Calculated properties

subsurface interstitial N under the Si-terminated C49-TiSi2(021) surface, axes a < c < b, 1.2 N atoms/nm², most stable site up to 2.37 Å deep by rev-vdW-DF2 (remark: the real surface would probably be partly covered by its own adatoms) -> ν_min(N) (lowest of 3 modes, fixed host) 411 cm-1, N vibrational frequency (second highest of three modes, frozen lattice) 557 cm-1, largest of the three nitrogen vibration frequencies in the rigid-lattice approximation 641 cm-1
one nitrogen atom introduced into the amorphous W64B20N16 structure, single cell, most stable site, neighbours W 2.00, 2.05, 2.12, 2.13, 2.23 Å by r2SCAN (remark: a learned potential made the glass) -> nitrogen vibrational wavenumber in the fixed host (lowest of three modes) 510 cm-1, second-highest of the three vibrational frequencies of N in the frozen host 573 cm-1, highest of the three local vibrational mode (LVM) frequencies of N in the frozen host 665 cm-1
N/Ir(211) (stepped surface), most favorable site of the most weakly adsorbed atom at a surface coverage of 9.6 N atoms per nm² (7 per supercell), the rest left on the surface by rev-vdW-DF2 (remark: metastable, as a structure with two adatoms bonded lies lower) -> ν_min(N) (lowest of 3 modes, fixed host) 452 cm-1, N vibrational frequency (second highest of three modes, frozen lattice) 523 cm-1, largest of the three nitrogen vibration frequencies in the rigid-lattice approximation 570 cm-1